First-principles data

Within r2SCAN meta-GGA, an O atom (bonded to 1 In and 2 Ga at 1.83 to 2.07 Å) in non-crystalline InGaZnO4 formed by cooling at 270 kelvin per picosecond (defect-free, quenched sample 5) (remark: such values missed their lab check; a learned potential made the glass) is found to have a quadrupole coupling C_Q of ¹⁷O of 4.52 MHz and a field-gradient asymmetry η of 0.52.